Simulation summary

## palladium interstitial in amorphous Ti₃₈B₂₅N₃₇, initially placed in the largest voids and relaxed, averaged over sites
r²SCAN results
remark: not checked against measurements; a learned potential made the glass
dissolution energy relative to bulk Pd: 0.76 eV

## the gas-phase oxidative addition Rh(C2H4)Cp + GeH4 → RhH(C2H4)(GeH3)Cp
collision theory for hard spheres 5 Å across results
remark: not checked against measurements; no saddle was found, and the real rate may be far lower; may be far slower at low pressure
log10 of an upper limit on the rate constant (cm³ molecule⁻¹ s⁻¹) at 100 °C in the high-pressure limit: -9.5
log10 of an upper limit on the rate constant (cm³ molecule⁻¹ s⁻¹) at 200 °C in the high-pressure limit: -9.5
log10 of an upper limit on the rate constant (cm³ molecule⁻¹ s⁻¹) at 300 °C in the high-pressure limit: -9.4
log10 of an upper limit on the rate constant (cm³ molecule⁻¹ s⁻¹) at 400 °C in the high-pressure limit: -9.4

## HCOO adsorbed on Rh(211) precovered with 1.7 acac per nm², 1.78 nm² cell, acac: acetylacetonate
rev-vdW-DF2 results
remark: this method missed its lab check on clean surfaces; the clean surface's cell may differ in width
change in adsorption energy relative to the clean surface (positive = weaker binding): 0.00 eV

## Si dangling bond (backed by two N and one O) with Al in place of the Si near the interface of SiO2 on Si3N4, a-Si₃N₄ side of interface 2, d = 0.7 Å
r²SCAN results
remark: one site in one model; includes a wider rearrangement of the stack; not checked against measurements
passivation reaction energy (negative if exothermic) exchanging atoms with fcc Al and Si (Fermi level at mid-gap of amorphous Si3N4): -2.00 eV

## OH-terminated m-ZrO₂(1̄11) (4.5 bridging OH nm⁻²), O atom (bonded to C, and to Zr of the surface; accepting an H bond from O) of intact adsorbed CF3COOH, adsorbed at a surface density of 0.75 × 10¹⁴ per cm²
r²SCAN ΔSCF on r²SCAN+rVV10 geometries results
remark: not checked against measurements; at best metastable, as a reacted form is lower; a bond of the surface opens
O 1s core-electron binding energy shift (ΔCEBE) relative to O bound to C in an isolated CF₃COOH molecule: -3.40 eV
initial-state component of the O 1s binding energy shift with respect to O bound to C in gaseous CF₃COOH: -1.27 eV
final-state effect on the O 1s core-electron binding energy shift from O bonded to C in gaseous CF₃COOH: -2.13 eV

## Ti₆₀B₁₅N₂₅ as a non-crystalline solid, melt-and-quench structure, atoms held fixed
PBEsol + Kubo-Greenwood results
remark: the same calculation in r2SCAN missed its lab check on glasses; some light atoms bonded to each other; a learned potential made the glass
resistivity at 0 K: 216 uOhm cm

## clean In₀.₅Ga₀.₅As(110), recoil ejection of In from the surface, individual trajectory of indium recoiling perpendicularly outward from 0.71 Å below the slab's highest atom, initial kinetic energy 6.059 eV, 3 In–As bonds to the surface, 0 K, 1.46 nm² cell
r²SCAN molecular dynamics results
normal translational energy En of In at time 16.68 fs: 5.51 eV
normal translational energy En of In at time 35.16 fs: 4.44 eV
normal translational energy En of In at time 52.34 fs: 3.60 eV
normal translational energy En of In at time 74.9 fs: 3.16 eV
normal translational energy En of In at time 98.77 fs: 2.81 eV
normal translational energy En of In at time 119.97 fs: 2.44 eV

## ZB gallium arsenide, C_As-Se_As pair, lowest formation energy configuration for each q
DD-r²SCAN results
relaxation volume in charge state 0: -24.0 Å³
biaxial strain coefficient of the defect formation energy ((001) plane, tensile positive), lowest value over all orientations, charge state 0: 121 meV/%
largest (most positive or least negative) strain derivative of the formation energy among defect orientations, (001) biaxial tension, q = 0: 132 meV/%
dE_f/dε for uniaxial stress ∥ [110] (ε > 0 in tension, q = 0, min. over orientations): 52 meV/%
strain derivative of the defect formation energy for uniaxial stress along [110] (tensile strain positive), charge state 0, maximum over defect orientations: 68 meV/%

## bare β-Si3N4(0001), surface N atom (bonded to 3 Si, and to Mg of the adsorbate; 1.6 Å below the adsorbate-free surface's top heavy atom) beside adsorbed MgCp2 (with a ligand detached from its metal), coverage 0.67 per nm²
r²SCAN on r²SCAN+rVV10 geometries results
remark: the surface is metastable, as it has a lower form; partly dissociated, with a bond stretched by over 18%; at best metastable, as a reacted form is lower
Q_Bader of N (ground state): -2.32 e
Bader charge of N with the core hole (hole charge included): -1.75 e

## gaseous IrCp(C2H4), name: (cyclopentadienyl)(ethylene)iridium
G0W0@ωB97X-D3(BJ)//ωB97X-D3(BJ) results
remark: not checked against measurements
negative of the energy of occupied level 1 relative to vacuum, counted from the highest, degenerate levels grouped: 7.0 eV
negative of the energy of occupied level 2 relative to vacuum, counted from the highest, degenerate levels grouped: 7.7 eV
negative of the energy of occupied level 3 relative to vacuum, counted from the highest, degenerate levels grouped: 8.4 eV
negative of the energy of occupied level 4 relative to vacuum, counted from the highest, degenerate levels grouped: 8.6 eV
negative of the energy of occupied level 5 relative to vacuum, counted from the highest, degenerate levels grouped: 9.8 eV
negative of the energy of occupied level 6 relative to vacuum, counted from the highest, degenerate levels grouped: 10.6 eV

## cubic zinc telluride, Ca_Zn defect
DD-RSH-CAM results
nearest-neighbour Ca–Te distance, charge state 0: 2.88 Å
off-centre displacement of the Ca atom at charge 0: 0.11 Å

## Cl-passivated Ge(110), neutral Ga atom on Ge's site, 1.36 nm² simulation cell
HSE06-D3(BJ)//r²SCAN+rVV10 results
remark: r2SCAN+rVV10 missed its lab check; includes the strain of a crowded layer; its electronic state is in doubt
E_seg(6→surface), negative = favourable: 0.01 eV

## the reaction SiI3CH2CHCH2* → SiI2CH2CHCH2* + I* on Ni/Si-terminated NiSi(010) (axes b < a < c)
r²SCAN+rVV10//rev-vdW-DF2 results
remark: the same calculation in rev-vdW-DF2 missed its lab check
transition-state energy relative to the adsorbed reactant: 0.23 eV
ETS − E(gas-phase reactant): -2.50 eV

## GeSe₂ with an amorphous structure, one CH4 molecule, at one supercell's bottleneck, with a closest H–Se contact of 2.51 Å and its centre 2.5 Å from the nearest atom of the empty host
r²SCAN+rVV10 results
remark: a learned potential made the glass
diffusion jump length λ: 5.4 Å
largest shift in position of a glass atom from before to after the hop: 1.0 Å
migration energy Em for that individual jump from its shallower side, computed with coarser settings: 0.50 eV
ΔE‡ for that one hop from the deeper to the shallower site (coarser settings): 1.16 eV

## amorphous In-Ga-Zn oxide (In:Ga:Zn = 4:1:1), O atom (neighbours Ga at 1.83 Å (which has 4 O), Ga at 2.07 Å (5 O), In at 2.26 Å (6 O), In at 2.45 Å (6 O)), defect-free, quenched sample 6, 1 eV broadening, energy scale calibrated to ZnO's measured peak
r²SCAN with a full core hole results
remark: not checked against measurements; a learned potential made the glass
O K-edge XANES peak height (absolute cross section, peak 1 of 4): 1.05 Mb
absolute height of the 2nd of 4 peaks in the oxygen K-edge absorption spectrum: 1.13 Mb
oxygen K-edge X-ray absorption cross section at peak 3 of 4: 0.80 Mb
peak absorption cross section σ_peak at the oxygen K edge (4th peak out of 4): 0.58 Mb

## SiH4 adsorbed on Mo(110) precovered with 1.7 acac per nm², 1.75 nm² cell, acac: acetylacetonate
rev-vdW-DF2 results
remark: this method missed its lab check on clean surfaces; the layer rearranges into a higher form than its reference, and a lower one may exist; an adsorbed state may be short-lived; it may split as it lands; the search may have missed a lower arrangement of the layer; the clean surface's cell may differ in width
change in adsorption energy relative to the clean surface (positive = weaker binding): 0.16 eV

## a free-standing (011) film of 8 cation layers cut from polar orthorhombic (Pca21) Hf0.5Zr0.5O2, polar axis c, Hf and Zr in alternate planes, with 3 HCl taken up on each face per 37 Å² cell
LDA on r²SCAN+rVV10 geometries results
remark: not checked against measurements; it may have no barrier to the lower form; some molecules are loosely bound and turn easily; sensitive to the arrangement of H; only metastable
vacuum level of the positively polarized surface relative to the negatively polarized surface: -0.53 eV

## porous OSG (SiCOH) network of composition Si₂₇C₁₈O₄₅H₅₄ with three Si atoms for every two methyl groups, reaction Si-O + CH3OH → Si-OCH3 + H-O of one molecule with one Si-O bond, at one 1.63 Å bond selected for a low product energy, attacked Si coordinated by 3 O and 1 C, leaving O by 2 Si, Si–O–Si angle 138°
r²SCAN+rVV10 results
remark: the glass is a bond-switching model; the highest of 2 saddles; a higher saddle may lie on the way
zero-point energy correction to the transition-state energy relative to the free gas and the empty glass: -0.04 eV

## gas-phase dissociative ionization e⁻ + MoCpH(CO) → MoH(CO) + Cp⁺ + 2 e⁻
CCSD(T)//ωB97X-D3(BJ) results
remark: not checked against measurements; a large triples correction
thermochemical threshold at 0 K: 12.64 eV

## 4H-silicon carbide, As_Si-S_C pair, lowest formation energy configuration for each q
HSE results
remark: the pair may not be bound; not checked against measurements
P_min (q = +2, EF at VBM), lowest principal value of the elastic dipole tensor Pij (P > 0 for expansion): 15.2 eV
middle principal elastic dipole moment at charge +2, Fermi level at VBM (sign convention: positive expands the crystal): 21.2 eV
largest elastic dipole eigenvalue at charge +2, Fermi energy at the valence-band maximum (positive if the lattice expands): 21.2 eV

## reaction Hf(cyclo[CCHCHCHCH])(NH)Cl* → Hf(cyclo[CCHCHCHCH])(NH)* + Cl* on Hf/N-terminated HfN(100)
harmonic transition-state theory on rev-vdW-DF2 results
remark: this method missed its lab check on barriers
log10 of the forward rate constant in s⁻¹ at 200 °C: 2.3
log10 of the forward rate constant in s⁻¹ at 300 °C: 4.2
log10 of the forward rate constant in s⁻¹ at 400 °C: 5.5
log10(k_rev/s⁻¹) at 300 °C, per site at unit coverages: 8.6

## amorphous Ga2O3, O atom (neighbours Ga at 1.87 Å (which has 4 O), Ga at 1.91 Å (3 O), Ga at 1.95 Å (5 O); 3.55 Å from the defect) at an O vacancy (charge 0; the missing O was bonded to 4 Ga; nearest metals Ga at 2.0 Å, Ga at 2.1 Å, Ga at 2.3 Å, Ga at 2.3 Å and Ga at 3.1 Å)
r²SCAN with half a core hole results
remark: such values missed their lab check; a learned potential made the glass
ΔE_onset (O K-edge XAS, relative to the same atom without the defect): -1.25 eV
O K-edge XANES centroid shift (same atom, with defect minus without): -0.15 eV

## reaction Si2H6* → 2 SiH3* on Ni-terminated δ-Ni2Si(100) (axes b < a < c) precovered with 13.4 Si per nm², periodic surface cell of 1.05 square nanometres
RPBE//rev-vdW-DF2 results
ETS − E(gas-phase reactant): 1.44 eV

## B on Si's site near the interface of pseudomorphic Si0.75Ge0.25 on Si(001), 0.7 Å from interface 1 on the Si side
HISS results
remark: one site in one model; shallow levels aren't counted
stable charge state q for EF anywhere in the Si₀.₇₅Ge₀.₂₅ band gap: -1 e

## amorphous InGaZnO4 of low density (5.24 g/cm³), O atom (bonded to 2 In and 1 Zn; 2.62 Å from the defect) at interstitial H (charge -1; as a hydroxyl; nearest metals Zn at 2.5 Å, Zn at 2.6 Å, In at 2.8 Å, Ga at 2.9 Å and Zn at 3.1 Å)
r²SCAN results
remark: such values missed their lab check; a learned potential made the glass; the structure isn't a minimum in HSE06; metals trap two of the electrons, and in HSE06 such forms are almost never as stable as charge +1
¹⁷O quadrupolar coupling constant C_Q: 4.72 MHz
electric field gradient asymmetry parameter: 0.56

## ruthenium monosilicide (RuSi) (space group Pm3̄m, No. 221), vacancy-mediated Pt diffusion, substitutional on the Si site, paired with V_Si
RPBE on r²SCAN geometries results
remark: the same calculation in r2SCAN missed its lab check; an upper bound
Ea for diffusion at constant cv: 2.35 eV

## a shorted capacitor of polar (Pca21) ZrO2 (001) between Mo(110) electrodes, 8 cation planes thick, bcc Mo strained to fit the film, abrupt single-domain model, polarization counted from cubic fluorite, with 1/2 O removed and 1/2 N added for each outermost cation at its top interface, polarized toward the top interface
TASK on r²SCAN+rVV10 geometries results
remark: the same calculation in HSE06 missed its lab check
conduction-band offset from the electrode Fermi level (P away from the interface): 1.60 eV
Schottky barrier for electrons ΦBn (P toward the contact): 0.75 eV
p-type SBH (polarization away from the interface): 3.54 eV
hole injection barrier at the electrode to which the polarization points: 4.39 eV

## a-SiBCN (8 at.% H, Si₂₈B₂₄N₅₄C₈H₁₀ supercell), reaction B-C + HBr → B-Br + H-C of one molecule with one B-C bond, r(B–C) = 1.72 Å, one bond selected for low ETS, attacked B CN = 1 (N) + 2 (C), leaving C CN = 4 (B), θ(B–C–B) = 87°/109°/119° to this bond
r²SCAN on r²SCAN+rVV10 geometries results
remark: the same calculation in r2SCAN+rVV10 missed its lab check on reaction energies; the glass is a bond-switching model; this glass's gap and easiest reactions may be those of defects; the molecule splits at another bond first
overall reaction energy from the free gas molecule and guest-free glass to the product (negative if downhill): -0.61 eV

## C_3≡C• near the diamond(111) interface with SiO₂, 0.7 Å into the diamond from interface 1, total charge 0, reaction: C• + HF → C-F + H
HSE06 + transition-state theory with a kT/h prefactor results
remark: one path at one site in one model; not checked against measurements
decadic logarithm of the forward rate constant in 1/s, corrected for zero-point energy, at 125 °C: -25.0
decadic logarithm of the forward rate constant in 1/s, corrected for zero-point energy, at 400 °C: -9.3
log10 of the backward rate constant in s⁻¹, including ZPE correction, at 125 °C: -0.6
log10 of the backward rate constant in s⁻¹, including ZPE correction, at 400 °C: 5.2

## Ni(CO)₄/NiAl(110) with mixed Al/Ni termination
rev-vdW-DF2 results
smallest bond length between Ni of the adsorbate and Al of the surface: 2.68 Å

## single Co adatom at an A step (with a square microfacet) of Pd(111)
transition-state theory on r²SCAN+rVV10 with PBEsol's prefactor results
remark: this method missed its lab check on barriers; the adatom is metastable, as it's lower once it enters or rearranges the surface; the slab's magnetism may be an artefact
rate constant k(25 °C) per path for descent of the step by hopping: 1700 s⁻¹
rate constant k(100 °C) per path for descent of the step by hopping: 120000 s⁻¹
rate constant k(250 °C) per path for descent of the step by hopping: 1.6e+07 s⁻¹
rate constant k(400 °C) per path for descent of the step by hopping: 2.4e+08 s⁻¹

## α-cristobalite SiO₂(101) slab with single (Q3) silanols at a coverage of 4.9 nm⁻², N atom (in C2CoNO3; bonded to O and Co) of the adsorbed product of the step Co(CO)3(NO) → Co(CO)2(NO)* + CO, adsorbed at a surface density of 0.61 × 10¹⁴ per cm²
r²SCAN on r²SCAN+rVV10 geometries results
remark: the product may have lower forms
Q_Bader of N (ground state): 0.13 e
Bader charge of N with the core hole (hole charge included): -0.28 e
increase in the adsorbate's Bader electron population with the core hole (an overestimate of the charge transfer): 0.14